DFT results

zinc-blende SiGe, vanadium in an interstitial position, ordered compound, not a random alloy, M_tot(q = +1) = 2 μB, M_tot(q = 0) = 1 μB, q = +1 in a local, not global, energy minimum by HISS (remark: a lower electronic state was found; the spin is unsure; the carrier changes its orbital on the way; such barriers missed their lab check, and real ones can be far lower) -> Marcus barrier height for electron trapping at the defect with charge +1 0.00 eV